First-principles data

formula & space group & case & method & result \\
\hline
monoclinic Na$_3$SnF$_7$ & Cm & - & r2SCAN+rVV10 & compression modulus 48 GPa \\
MnCo2Ga4 & P4/mmm & (112) surface & r²SCAN & r²SCAN adsorption energy E$_{ads}$ of molecularly adsorbed NH$_3$ -0.84 eV \\